Simulation summary

adsorbed O atom on CO-precovered Ir(111), CO precoverage 5.8 × 10¹⁴ cm⁻², 1.03 nm² cell
functional: rev-vdW-DF2
shortest bond from adsorbate O to surface Ir: 2.06 Å